O6Ru2Sr (P-31m) was studied in r²SCAN, where its formation energy equals -1.67 eV/atom. Within PBE0, of the electrons alone, at long wavelengths, CsSbO3 (C2/m) is found to have a birefringence of 0.069 and a refractive index of 1.799. Within HSE, C8GeSi7 (P-4m2) is found to have a volume of 10.5 Å³/atom. Within r²SCAN, CuSiSr (P6_3/mmc) is found to have a phonon-limited resistivity at 300 K of 22.3 μΩ cm. Within time-dependent r2SCAN, MoRe3B4 (P-3m1) is found to have a main peak of electron energy loss by TDDFT of 27.0 eV. Within Ziman's formula (on r2SCAN's electron-phonon coupling, with PBEsol's spin-orbit correction), tantalum monoboride (Pnma) (spin-orbit: if heavy) is found to have a rise of the phonon-limited resistivity with temperature at 300 K in r2SCAN, with any correction for spin-orbit coupling of 0.446 % per K. SbTe3 (Im-3m) was studied in r2SCAN+rVV10, where its volume equals 31.4 Å³/atom. Within r²SCAN, Ta2VRe2 (Cmcm) is found to have a net magnetic moment of 0.00 μB/atom. Within Boltzmann equation in r2SCAN+U, F2MnNiO2 (P2/c) (remark: without scattering by spins) is found to have a ratio of the best direction's lattice thermal conductivity to the worst's at 300 K by the Boltzmann equation in r2SCAN+U of 1.45, a lattice thermal conductivity in its worst direction at 300 K by the Boltzmann equation in r2SCAN+U of 13.32 W/(m K) and a mean lattice thermal conductivity in r2SCAN+U at 300 K of 15.5 W/(m K). Br5Te2Zr (C2/m) was studied in r2SCAN+rVV10, where its density equals 4.54 g/cm³, its energy above competing phases equals 3 meV/atom and its cohesive energy equals 3.35 eV/atom. AlHSe (P4_2/mmc) (temperature: 300, grain: 20, mass of: Al, mass: 9.0) was studied in Boltzmann equation in the hybrid HSE06, with Al's mass set to 9, where its mean lattice thermal conductivity at 300 K by the Boltzmann equation in HSE06, with one element's mass changed equals 25.87 W/(m K), its lattice thermal conductivity in its best direction at 300 K by the Boltzmann equation in HSE06, with one element's mass changed equals 30.07 W/(m K), its lattice thermal conductivity in its worst direction at 300 K by the Boltzmann equation in HSE06, with one element's mass changed equals 17.48 W/(m K), its ratio of the best direction's lattice thermal conductivity to the worst's at 300 K by the Boltzmann equation in HSE06, with one element's mass changed equals 1.72, its mean lattice thermal conductivity with one isotope of each element at 300 K by the Boltzmann equation in HSE06, with one element's mass changed equals 30.10 W/(m K) and its mean width of the phonons, as a share of their frequency, at 300 K by the Boltzmann equation in HSE06, with one element's mass changed equals 1.18 %. Ge2InNaSn3 (P2_12_12) (temperature: 300) was studied in Boltzmann equation in r2SCAN, where its mean lattice thermal conductivity at 300 K by the Boltzmann equation in r2SCAN equals 1.65 W/(m K), its lattice thermal conductivity in its worst direction at 300 K by the Boltzmann equation in r2SCAN equals 1.39 W/(m K), its ratio of the best direction's lattice thermal conductivity to the worst's at 300 K by the Boltzmann equation in r2SCAN equals 1.38, its mean width of the phonons, as a share of their frequency, at 300 K by the Boltzmann equation in r2SCAN equals 3.30 % and its share of the lattice thermal conductivity that is tunnelling between modes at 300 K by the Boltzmann equation in r2SCAN equals 7.09 %.